Simulation summary

When the reaction WF* + H* → W* + HF* on Si-terminated tetragonal WSi2(112) is calculated with RPBE//rev-vdW-DF2 (remark: this method puts whole depositions too far uphill), the reaction energy for separately adsorbed reactants and products is 2.58 eV.

When the reaction Si-N + NH3 → Si-NH2 + H-N of one molecule with one Si-N bond in H-containing amorphous SiOCN (11 at.% H, simulated as Si40O40N18C10H14) (at one 1.75 Å bond picked for a low transition state and for a low product, with the attacked Si bonded to 2 O and 2 N, and the leaving N to 3 Si at angles of 125° and 126° to the bond) is calculated with r2SCAN+rVV10 (remark: the glass is a bond-switching model), the ZPE correction to the energy of the unreacted molecule next to the bond (relative to the free gas and bare glass) is 0.05 eV, the ΔZPE‡ relative to the separated gas molecule and glass host is 0.02 eV and the zero-point vibrational energy correction to the reaction energy (isolated molecule and bare glass as reactants) is 0.08 eV.

We ran rev-vdW-DF2 on an ordered monolayer of the carboxylic acid C7H6O2 (R-COOH → RCOO* + H*, R = phenyl, H* on a surface anion) on (001) face of bare monoclinic WO3 (1.84 molecules per nm², 1 per cell) (remark: not checked against measurements; protons moved, so the layer isn't quite the equation's product) and found that its average reaction energy per adsorbate (uncoated surface and gas as reference, negative = favourable) is -1.39 eV and its area-normalized reaction energy with respect to the uncoated substrate and the vapor (negative values favorable) is -2.6 eV/nm².

We ran r2SCAN meta-GGA on a free-standing wire, 0.77 nm across and running along [100], of NiSi (Pnma) (20 atoms per repeat, as Ni10Si10, 300 K, current along the wire) (remark: not checked against measurements; partly reconstructed from the ideal cut) and found that its Sharvin conductance is 2.40 G₀, its G_ballistic/A is 0.401 ×10¹⁵ S/m², its per-area ballistic conductance ratio (G/A)/(G/A)_bulk is 0.619 and its ratio of electrical conductivity to that of the bulk for a common constant relaxation time is 0.188.

When Ba at the Zn position in ZnInGaO4 (R3m) is calculated with DD-RSH-CAM (remark: the carriers may be the host's own; a charge may not be stable; the host's gap may be too wide), the (2+/+) CTL above the VBM is 0.45 eV and the (2+/+) CTL below the CBM is 4.01 eV.

When wurtzite-type AlN with indium substituted on 25% of the cation sites (stress-free, one quasi-random Al36In12N48 cell, single domain) is calculated with HSE06 hybrid DFT (remark: not checked against measurements), the stiffness matrix element C11 is 348 GPa, the stiffness matrix element C12 is 132 GPa, the stiffness matrix element C13 is 106 GPa, the stiffness matrix element C33 is 347 GPa and the stiffness matrix element C44 is 98 GPa.

When a pair made of Ge at the Al position and H in an interstitial position in α-Al2O3 (charge 0, atom: O with 3 Al at 1.83 to 1.95 Å and 1 Ge at 2.02 Å, 2.0 Å from the defect) is calculated with HSE06 ΔSCF on r2SCAN geometries (remark: such values missed their lab check), the O 1s core-level shift (CLS) referenced to the ideal bulk crystal is -0.54 eV.

When the dissociation of adsorbed N(CH3)2 into adsorbed CH3NCH2 and H on Ru(0001) is calculated with RPBE//rev-vdW-DF2 (remark: not checked against measurements), the reaction energy for separately adsorbed reactants and products is -0.29 eV.